First-principles data

Q: What does HSE06 ΔSCF on r²SCAN geometries give for an In atom (neighbours O at 2.01, 2.11, 2.16 and 2.30 Å; H at 1.75 Å; nearest metal Ga at 3.01 Å; 1.75 Å from the defect) at an O vacancy holding one H (charge -1; as H on metal; the missing O was bonded to 3 In and 1 Zn; nearest metals Zn at 1.6 Å, In at 2.0 Å, In at 2.3 Å, In at 2.5 Å and Ga at 3.6 Å) in amorphous InGaZnO4 (remark: not checked against measurements; a learned potential made the glass; metals trap two of the electrons, and in HSE06 such forms are almost never as stable as charge +1; without the cell's charged background, about 0.2 eV higher per unit of positive charge)?
A: The In 3d chemical shift in binding energy, referenced to the average of all In sites in the defect-free film is -0.32 eV.